DFT results

Formula & Symmetry & Theory & Lowest zone-centre optic mode frequency (negative when imaginary) [1/cm] \\
\hline
CuGaSi2O6 & R3, No. 146 & SevenNet-l3i5 (machine-learned potential) & 95.59 \\